Task: estimate the r2SCAN+rVV10 result for the band of the skeletal bend at C bonded to three C and Ru (the 2nd highest in wavenumber of 3 such; 2 modes per cell) at the reacting site after the step Ru(dmbd)(CO)3 → Ru(dmbd)(CO)2* + CO* (dmbd = 2,3-dimethylbutadiene) on bare Mo(110) (1.1 nm² cell) (remark: such values missed their lab check in r2SCAN+rVV10; the product may have lower forms).
Answer: harmonic wavenumber (intensity-weighted mean) 494 cm-1 and harmonic wavenumber with D in place of H 434 cm-1

Q: What does r2SCAN+rVV10 give for the etch step (*NH)2(*O)Si(OH) + HF(g) + HF(g) → (*NH)2SiF(OH) + *OH + HF(g) (HF breaking the Si-O back bond, with a second HF as the proton's relay) on amorphous Si2N2O surface with 1.7 NH2/nm², 3.4 OH/nm² and 3.4 NH/nm² (reacting Si: initial d(Si-O) = 1.62, 1.66 Å, d(Si-N) = 1.70, 1.73 Å, 1.66 Å bond broken, 1.18 nm² supercell) (remark: this method missed its lab check on barriers; a higher saddle may lie on the way; a lower path may exist; its edge-sharing tetrahedra may be unusually reactive; one patch of a glass that a learned potential made; one site of one small amorphous model; the surface is metastable, as it has a lower form)?
A: The activation barrier (from the adsorbed state) is 2.60 eV, the transition-state energy (relative to the separated reactants) is 0.87 eV and the reverse barrier (from the adsorbed products) is 2.04 eV.

Q: What does r2SCAN+rVV10 give for tetragonal (P42/nmc) ZrO2 (clamped to the polar phase's (101) plane at +2% biaxial strain, in its own lowest orientation) (remark: this method missed its lab check)?
A: The energy relative to the polar Pca21 film is 16.8 meV per formula unit.

Task: estimate the r2SCAN-D4 on a saddle from the learned potential OrbMol-v2 result for the gas-phase reaction between GeH4 and atomic F yielding GeH3 and HF by abstraction (remark: not checked against measurements; DFT didn't confirm this saddle).
Answer: transition-state electronic energy relative to the separated reactants (doublet path) -6.7 kJ/mol

Q: What does r2SCAN give for W substituting for Al at the coincidence interface of Al-terminated θ-CuAl2(001) with Ta-terminated WC-type TaN(0001) (one solute atom per 1.08 nm², matched at 3:15 surface cells, rotated by 15°, TaN strained by 0.1% and -3.7%) (remark: not checked against measurements; an idealized interface, with no sites tried inside the TaN)?
A: The segregation energy from a substitutional site in bulk CuAl2 (negative if bound) (most stable site) is -0.88 eV.

Q: What does PBEsol give for the band of the bend of OH bonded to two Hf (mixed with the antisymmetric Hf-O stretch of OH bonded to two Hf; the 5th highest in wavenumber of 5 such; one mode per cell) at the reacting site before the step O-HfCl3* + H2O → O-HfCl2(OH)* + HCl (earlier: HfCl4 binds at O-H and loses Cl as HCl) on amorphous HfO2 with a surface OH density of 6.7 nm⁻² (simulation cell of 1.2 nm²) (remark: not checked against measurements; one small patch, and a learned potential made the glass; rough, from few k-points)?
A: The infrared intensity (per cell, summed over both in-plane directions) is 230 km/mol.

Q: What does PBEsol on r2SCAN geometries give for an added Sn atom in a-Ni55W45 (relaxed from the largest voids, site-averaged) (remark: not checked against measurements; a learned potential made the glass; other atoms move most in some hops)?
A: The solution energy at the easiest hop's saddle (against bulk Sn) is 2.59 eV.

Task: estimate the r2SCAN on r2SCAN+rVV10 geometries result for intact adsorbed HNEtMe on uncovered (111) face of CoSi2 with a terminal silicon–cobalt–silicon trilayer (adsorbate coverage of 0.91 per nm²).
Answer: work function with the adsorbate 3.94 eV

Q: What does HSE06 on r2SCAN geometries give for an In atom (bonded to 5 O; 2.89 Å from the defect) at interstitial H (charge -1; as a hydroxyl; nearest metals Ga at 2.4 Å, Ga at 2.5 Å, Ga at 2.8 Å, In at 2.9 Å and In at 3.2 Å) in amorphous InGaO_x (In/Ga = 1/2) (remark: such values missed their lab check, which had only other elements; a learned potential made the glass; metals trap two of the electrons, and in HSE06 such forms are almost never as stable as charge +1; includes a lasting rearrangement of the glass)?
A: The quadrupole coupling C_Q of ¹¹⁵In is 158 MHz.

Q: What does RPBE on rescaled r2SCAN geometries give for a free-standing 2.53 nm diameter [100] nanowire of Al3Sc [Pm-3m] (120 atoms per unit cell, composition Al90Sc30) (remark: not checked against measurements)?
A: The excess energy over the bulk crystal (0 K) is 0.234 eV/atom and the excess energy per nominal surface area (0 K) is 1.35 J/m².

Task: estimate the rev-vdW-DF2 on r2SCAN+rVV10 geometries result for the reaction P=O + HCl → P(Cl)-OH of one molecule with one P=O bond in Si32P4O74 model of phosphosilicate glass with one phosphorus atom per eight silicon atoms (single site picked for low TS energy, d(P=O) = 1.45 Å, attacked P coordination 4 O, double-bond O coordination 1 P) (remark: the same calculation in r2SCAN+rVV10 missed its lab check on reaction energies; the glass is a bond-switching model).
Answer: reaction energy (from the free gas and the empty glass, negative if favourable) 0.61 eV

Q: What does r2SCAN+rVV10 give for a surface Si atom (bonded to Si and 4 Ti, and to Ti of the adsorbate; level with the adsorbate-free surface's top heavy atom; one of 2 alike) beside intact adsorbed TiI4 on clean C54 TiSi2(001) surface (adsorbate coverage of 0.64 per nm²) (remark: the thin slab distorts; the surface is metastable, as it has a lower form; partly dissociated, with a bond stretched by over 18%)?
A: The bond length Si-Si is 2.48 Å, the shortest bond length Si-Ti is 2.56 Å, the longest bond length Si-Ti is 2.82 Å and the bond length Si-Ti (to the adsorbate) is 2.49 Å.

Task: estimate the r2SCAN result for tungsten diffusion by exchange with a vacancy in MoP [P-6m2] (Mo-substitutional, in a pair with V_Mo, rich limits at Δμ_i = 0 or zero vacancy formation energy, whichever is reached first, without other compounds) (remark: this method missed its lab check; a structure wasn't relaxed in its final electronic state; diffusion in real samples may be far faster).
Answer: activation energy of diffusion with equilibrium vacancies (Mo-rich) 6.62 eV and activation energy of diffusion with equilibrium vacancies (P-rich) 5.21 eV

Task: estimate the r2SCAN result for an O atom (bonded to 1 Ga and 3 Zn; 3.13 Å from the defect) at an O vacancy holding two H (charge +2; as one H on metal and a hydroxyl; the missing O was bonded to 3 In and 1 Zn; nearest metals In at 2.1 Å, In at 2.1 Å, Zn at 2.5 Å, In at 2.6 Å and Zn at 3.2 Å) in amorphous In-Ga-Zn oxide (In:Ga:Zn = 2:1:3) (remark: such values missed their lab check; a learned potential made the glass; the sign means little, as η is near 1).
Answer: quadrupole coupling C_Q of ¹⁷O -4.22 MHz and field-gradient asymmetry η 0.97

Task: estimate the DD-PBE0 on HSE06 geometries result for substitutional iridium in cubic diamond (C) (charge 0, spin 1/2, about C3v symmetry, nucleus: Ir with 12 C at 1.84 to 2.58 Å, part of the defect and with the most spin).
Answer: net spin on the atom (in its Voronoi cell) 0.293 electrons

Task: estimate the HSE06 result for Fe on Ga's site next to interstitial N in wurtzite GaN [P63mc] (charge -1, spin 3/2, about Cs symmetry, nucleus: N with 3 Ga at 1.91 Å and 1 Fe at 2.10 Å, 2.1 Å from the atom with the most spin).
Answer: principal ¹⁴N hyperfine value (smallest in size) 5.08 MHz, principal ¹⁴N hyperfine value (middle in size) 5.50 MHz, principal ¹⁴N hyperfine value (largest in size) 7.81 MHz and core-polarization part of the isotropic ¹⁴N hyperfine coupling -0.75 MHz

Q: What does HSE06 on r2SCAN geometries give for the 24 Zn atoms in amorphous In-Ga-Zn-O (In:Ga:Zn = 1:3:2) (defect-free, melt-quenched sample 8) (remark: such values missed their lab check; a learned potential made the glass)?
A: The mean size of the quadrupole coupling C_Q of ⁶⁷Zn (over all) is 21.0 MHz, the mean size of the quadrupole coupling C_Q of ⁶⁷Zn (over the 19 bonded to 4 O) is 19.0 MHz and the mean size of the quadrupole coupling C_Q of ⁶⁷Zn (over the 3 bonded to 5 O) is 15.9 MHz.

Q: What does r2SCAN give for an O atom (bonded to 3 In at 2.12 to 2.16 Å) in amorphous InZnO_x (In/Zn = 5/1) (defect-free, melt-quenched sample 3) (remark: such values missed their lab check; a learned potential made the glass)?
A: The quadrupole coupling C_Q of ¹⁷O is 2.58 MHz and the field-gradient asymmetry η is 0.70.

Q: What does HSE06 give for a substitutional bismuth impurity at the molybdenum site in 2H-MoS2 (remark: spin-orbit coupling matters here, and is left out; a charge may not be stable; this method missed its lab check)?
A: The transition level below conduction band (-1/-2) is 0.13 eV.

Q: What does PBE0-D3(BJ)//ωB97X-D3(BJ) give for the gas-phase oxidative addition NbHCp2 + HI → NbH2Cp2I (remark: the same calculation in ωB97M-V missed its lab check on transition metals' reaction enthalpies)?
A: The reaction enthalpy at 298 K is -186.0 kJ/mol.

Task: estimate the PBEsol result for the band of the Ga-O stretch of OH bonded to Ga and W (mixed with the antisymmetric W-F stretch of F bonded to W; Ga-F stretch of F bonded to Ga and W; one mode per cell) at the reacting site before the step O-WF5* + H2O → O-WF4(OH)* + HF (earlier: WF6 binds at O-H and loses F as HF) on amorphous InGaZnO4 with a surface OH density of 6.9 nm⁻² (simulation cell of 1.2 nm²) (remark: not checked against measurements; one small patch, and a learned potential made the glass).
Answer: infrared intensity (per cell, field normal to the surface) 4.1 km/mol

Task: estimate the rev-vdW-DF2 result for RhCl3 adsorbed on Rh(111) already carrying 9.9 Si adatoms per square nanometre (A = 1.01 nm²) (remark: a bond is so stretched that an adsorbate may be little more than its pieces; it may split as it lands).
Answer: shortest bond from adsorbate Rh to surface Si 2.32 Å, shortest bond from adsorbate Rh to surface Rh 3.14 Å, shortest bond from adsorbate Cl to surface Si 2.13 Å and longest Rh-Cl bond length within the adsorbate 2.78 Å

Task: estimate the r2SCAN result for an O atom (neighbours Ga at 1.86 Å (which has 4 O), Zn at 1.97 Å (4 O), In at 2.19 Å (5 O), In at 2.35 Å (6 O); 3.06 Å from the defect) at an O vacancy with one H 2.4 Å away (charge 0; as H on metal; the missing O was bonded to 2 In, 1 Ga and 1 Zn; the metals nearest to the vacant site are In at 2.0 Å, In at 2.0 Å, In at 2.6 Å, In at 3.3 Å and Ga at 3.5 Å) in amorphous In-Ga-Zn-O (In:Ga:Zn = 5:1:3) (remark: a learned potential made the glass; the structure isn't a minimum in HSE06; it may ionize in a larger cell; this form is never the stable one in HSE06).
Answer: net s spin on the atom (in its PAW sphere) 0.005 electrons and net p spin on the atom (in its PAW sphere) 0.039 electrons

Q: What does HSE06-D3//r2SCAN+rVV10 give for CoCp2 adsorbed on bare bixbyite Y2O3(111) (molecular adsorption, coverage 0.52 nm⁻²) (remark: not checked against measurements; partly dissociated, with a bond stretched by over 18%)?
A: The adsorption energy (negative if bound) is -1.57 eV.